formula  symmetry  theory  hole polaron mass [m_e]
ordered AgInTe₁.₅Se₀.₅  No. 5  r²SCAN+rVV10 and r²SCAN  0.29
GaMg₂CuS₄  No. 121  r2SCAN  3.8
In₃BiSr₂O₈  No. 160  r2SCAN  3.6
CaIn2As2  P63/mmc  r²SCAN+rVV10 and r²SCAN  0.12
TbLiSe₂  No. 166  r2SCAN  2.1
β-InSe  P63/mmc  r²SCAN+rVV10 and r²SCAN  0.31
MgGa2SiAs4  I-42m  r2SCAN  0.38
ordered CdTe₀.₅S₀.₅  No. 122  r²SCAN+rVV10 and r²SCAN  0.58
Ag2ZnGeS4  Pmn21  r2SCAN  1.0
SiH  No. 164  r²SCAN+rVV10 and r²SCAN  0.52
ordered Mg₀.₅Zn₀.₅SnAs₂  No. 82  r²SCAN+rVV10 and r²SCAN  0.43
ordered In₀.₂Al₀.₈Sb  No. 44  r²SCAN+rVV10 and r²SCAN  0.30
ordered Cd₀.₂Zn₀.₈Se  No. 119  r2SCAN  0.74
ordered Hg₀.₂₅Zn₀.₇₅Se  No. 31  r²SCAN+rVV10 and r²SCAN  0.72
Cu₂SiSeS₂  No. 44  r2SCAN  1.0
In₄ZnP₄S  No. 160  r²SCAN+rVV10 and r²SCAN  0.76
NbBaSbO₆  No. 163  r2SCAN  5.5
ZnCu₂SiSe₄  No. 31  r2SCAN  0.66
InSbSe  No. 8  r²SCAN+rVV10 and r²SCAN  0.56
Mg₂BiSbO₆  No. 146  r2SCAN  10
ZnCaBaSb₂  No. 36  r²SCAN+rVV10 and r²SCAN  0.39
antifluorite Mg₂Ge  No. 225  r2SCAN  0.37
Ba₃SbBO₃  No. 194  r²SCAN+rVV10 and r²SCAN  1.8
CdSe  No. 186  r²SCAN+rVV10 and r²SCAN  1.3
SiP2O7  P63/m  r2SCAN  9.9
WScN₃  No. 11  r2SCAN  3.6
In₃ZnAsTe₄  No. 1  r²SCAN+rVV10 and r²SCAN  0.49
AgZn3InS5  P1  r2SCAN  1.4
La₃BO₃N₂  No. 62  r2SCAN  3.7
AgMg2InSe4  I-42m  r²SCAN+rVV10 and r²SCAN  1.3
Bi₄CaO₉  No. 13  r2SCAN  5.9
Ga2GeO4F2  Pnma  r2SCAN  11